Crystal & Symmetry & Case & Method & Defect formation energy [eV] \\
\hline
LaAg$_4$Sn & F$\bar{4}$3m, no. 216 & neutral antisite tin on the silver sublattice, 24-atom cell, from the pure elements & r2SCAN & 0.35 \\